crystal; case; theory; remark; shortest bond length O-Ti [Å]; longest bond length O-Ti [Å]
TiN(111), with a full layer of O in the places of the next N, and H on one O in three; "surface O atom (bonded to 3 Ti; 0.2 Å below the adsorbate-free surface's top heavy atom) beside the adsorbed product of the step O-H* + AlMe3 → O-AlMe2* + CH4, coverage 1.08 per nm²"; r2SCAN+rVV10; "an idealized termination; the product may have lower forms"; 1.93; 1.97